DFT results

amorphous As31Ge17Se29Te23
functional: r2SCAN+rVV10
remark: a learned potential made the glass; this method failed its lab check; its conductivities tend to be low
Allen-Feldman thermal conductivity (100 K): 0.123 W/(m K)
Allen-Feldman thermal conductivity (150 K): 0.129 W/(m K)
Allen-Feldman thermal conductivity (200 K): 0.132 W/(m K)
Allen-Feldman thermal conductivity (250 K): 0.133 W/(m K)
Allen-Feldman thermal conductivity (400 K): 0.135 W/(m K)
Allen-Feldman thermal conductivity (500 K): 0.135 W/(m K)

amorphous silicon aluminum oxynitride (Al/(Si+Al) = 0.25, N/(N+O) = 0.47)
functional: r2SCAN+rVV10
remark: a learned potential made the glass; this method failed its lab check; its conductivities tend to be low
Allen-Feldman thermal conductivity (600 K): 1.52 W/(m K)